Q: What does r²SCAN+rVV10 give for the (110) surface of Cd3BeTe4 (P-43m) (ending in CdBeTe2 over Te, from the bulk band edges)?
A: The ionisation energy is 5.60 eV.

Task: estimate the hybrid DFT (HSE06) result for a (10-1)-oriented surface of C18H16CdN14O2 (P-1, #2) (terminated by 2 H over C, from the bulk band edges).
Answer: ionisation energy 6.63 eV

Task: estimate the r²SCAN+U result for a (010)-oriented surface of BaNiO2 (Cmcm, #63) (terminated by Ba over 2 O, from the bulk band edges).
Answer: ionisation energy 2.29 eV

Q: What does hybrid DFT (HSE06) give for the (210) surface of pyrite-type ZnSe2 (Pa-3) (ending in half a plane of Zn over Se, from the bulk band edges)?
A: The ionisation energy is 5.66 eV.